DFT results

With RPBE//rev-vdW-DF2, we obtain for the elementary step SiH2I2* → SiH2I* + I* on the Si-terminated (011) surface of IrSi (axes b < a < c) (remark: it probably has a faster way to split; the saddle is mainly another motion than the bond's breaking; further bonds break past the saddle; the reactant is unbound in this method, so this means little) a forward activation barrier from the adsorbed reactant of 0.12 eV.